Calculated properties

crystal	symmetry	theory	reflectance (450 nm) [%]	reflectance (550 nm) [%]	reflectance (633 nm) [%]	reflectance (650 nm) [%]
Ca1 Pd4	No. 87	r2SCAN	52	54	55	56
Nb1 Ta4 Zr1	No. 164	r2SCAN	42	36	64	69
In3 Ir2 Sr3	No. 12	r2SCAN	44	47	53	54
Ca1 Pd3 Sn1	No. 63	r2SCAN	49	57	60	60
In2 P1 Pd8	No. 123	r2SCAN	57	64	66	67
Ca2CoPdN	P4/mmm	r2SCAN	50	44	49	50
Fe1 Mn3 V4	No. 47	r2SCAN	49	48	48	48
Cr1 Fe2 Ir1	No. 119	r2SCAN	60	61	61	61